DD-RSH-CAM gives germanium replacing calcium in fluorite CaF$_{2}$ a shortest Ge–F bond length, q = -4 of 2.40 Å and a Δr(Ge) from the lattice site, q = -4 of 1.11 Å.